DFT results

At the DFT-PBEsol level, a platinum-on-titanium substitution (Pt<sub>Ti</sub>) in cubic LiSrTiH<sub>6</sub> [F-43m] (sublattice concentration 1/4) shows a theoretical widest DOS gap near the Fermi level E<sub>F</sub> of 1.594 eV and a theoretical HOMO-LUMO energy gap ΔE<sub>HL</sub> of 0.000 eV.
At the WC level, the (11-20) surface plane of trigonal La<sub>2</sub>YLuO<sub>6</sub> [P3m1] (thickness t = 7.6 Å) shows an electron affinity (EA) of 0.8 eV.
According to DFT-r2SCAN, a two-dimensional structure of germanium phosphide has an ionisation energy of 5.9 eV.
At the DFT-PBE level, a neutral nitrogen vacancy defect (Vac<sub>N</sub>) in rhombohedral ordered Sc<sub>0.5</sub>In<sub>0.5</sub>N [R-3m] (28-atom supercell, elemental reference states) shows a formation enthalpy of 2.6 eV.
According to DFT-PBEsol, S substituting for Br in Tl3ClBr2 [P-6m2] (1 in 8) (remark: doubtful: the moment doesn't fit the electron count, so bands are partly filled on this k-mesh) has a net magnetic moment of the simulation cell (spin only) of 0.656 Bohr magnetons and a highest spin magnetic moment among all atomic sites of 0.148 Bohr magnetons.
At the DFT-PBE level, the (001) surface of BaSi [Cmcm] (10.4 Å film) shows a surface energy of 0.5 J/m².
According to r2SCAN+D3(BJ), a tellurium-on-chlorine substitution (Te<sub>Cl</sub>) in SiS2-type beryllium chloride (Te doping level: 25%) has a net magnetic moment of the simulation cell (spin only) of 1 Bohr magnetons and a highest spin magnetic moment among all atomic sites of 0.494 Bohr magnetons.
At the DFT-PBE level, tetragonal NiW [P4/mmm] (remark: doubtful: it includes the strain energy of another functional's geometry) shows a formation energy of 0.1 eV/atom.
According to revTPSS, inverse Heusler Mn<sub>2</sub>RuSi (remark: doubtful) has a mean density of states in a window of roughly ±0.4 eV centred on E<sub>F</sub> of 0.428 states/eV per atom and a highest spin magnetic moment among all atomic sites of 2.571 Bohr magnetons.
According to DFT-HSE06, a sheet of LaYGeI2 [R3m] (2 layers) (remark: doubtful: the run may have ended in a false, metastable or unconverged electronic or spin state) has an electron affinity (EA) of 4.9 eV.
According to DFT-PBEsol, the (110) surface of Cs2NaInCl6 [Fm-3m] (14.8 Å film) has an ionisation energy of 6.8 eV.
According to DFT-PBE, the (110) surface plane of cubic MoNiSi [F-43m] (thickness t = 5.9 Å) has a workfunction of 4.7 eV.
According to DFT-PBE, a two-dimensional structure of ordered InI<sub>0.5</sub>Cl<sub>0.5</sub> has an a of 4.793 angstrom, a ⟨d<sub>NN</sub>⟩ of 3.011 angstrom, a separation of the outermost nuclei along the surface normal of 3.602 angstrom, an average nearest-neighbor distance around I (CN = 5) of 3.365 angstrom and an average nearest-neighbor distance around Cl (CN = 5) of 3.292 angstrom.
At the PET-MAD-S 1.6 (machine-learned potential) level, the (010) surface plane of orthorhombic BaAg<sub>2</sub>SnSe<sub>4</sub> [I222] (thickness t = 3.9 Å) shows a surface energy of 0.3 J/m².
At the DFT-PBEsol level, hexagonal CaCuP [P6<sub>3</sub>/mmc] shows an atomic volume of 18 A^3/atom.
At the DFT-PBE level, monoclinic AgAlSSe [Cc] shows an atomic volume of 23 A^3/atom.
At the DFT (LDA) level, the (010) surface plane of orthorhombic hafnium silicate [Cmmm] (thickness t = 6.5 Å) shows an ionisation energy of 7.7 eV.
According to DFT-PBE, the (10-10) surface plane of hexagonal Na<sub>2</sub>Pt [P6<sub>3</sub>/mmc] (thickness t = 12.7 Å) (remark: doubtful: it includes the strain energy of another functional's geometry) has a surface energy of 0.3 J/m².
According to DFT-PBEsol, Ni5CuAl6 [Cmmm] has an atomic volume of 12 A^3/atom.
At the DFT-PBE level, the (110) surface plane of orthorhombic FePd<sub>3</sub> [Pmmm] (thickness t = 6.7 Å) shows a ⟨d<sub>NN</sub>⟩ of 2.659 angstrom, a height difference between the highest and lowest nuclei in the film of 4.580 angstrom and a shortest interatomic distance d<sub>min</sub> of 2.588 angstrom.
At the DFT-PBE level, neutral interstitial yttrium (Y<sub>i</sub>) in tetragonal Y<sub>2</sub>BiO<sub>2</sub> [I4/mmm] (25-atom supercell, elemental reference states) shows a formation enthalpy of 3.5 eV.
At the MACE-MPA-0 (machine-learned potential) level, the (11-20) surface plane of rhombohedral ordered MgS<sub>0.5</sub>Se<sub>0.5</sub> [R-3m] (thickness t = 3.8 Å) shows a surface energy of 0.5 J/m².
At the DFT-PBEsol level, the (110) surface plane of orthorhombic IrNi<sub>2</sub>Au [Pmmm] (thickness t = 6.5 Å) shows a workfunction of 5.3 eV.
At the DFT-PBEsol level, a cadmium-on-indium substitution (Cd<sub>In</sub>) (next to 1 As and 3 Sb) in trigonal In<sub>3</sub>PAsSb [P3m1] (sublattice concentration 1/12) (remark: doubtful: the moment doesn't fit the electron count, so bands are partly filled on this k-mesh) shows a net magnetic moment of the simulation cell (spin only) of 0.635 Bohr magnetons and a highest spin magnetic moment among all atomic sites of 0.070 Bohr magnetons.